formula & space group & method & excess of the least direct gap over the band gap by DD-r2SCANH [eV] \\
\hline
ZnAl2S4 & Fd-3m & DD-r2SCANH with spin-orbit coupling & 0.00 \\